| Formula | Case | Functional | Remark | Transition level above valence band of 4H-SiC (+2/+1) [eV] |
|---|---|---|---|---|
| an O vacancy near the interface of SiO2 on the polar faces of 4H-SiC (model 3) | 0.8 Å into the amorphous SiO2 from interface 1, the Si face, (0001), of 4H-SiC against SiO2 | r²SCAN | one site in one model; a metastable level in HSE06; the same calculation in HSE06 missed its lab check | 0.16 |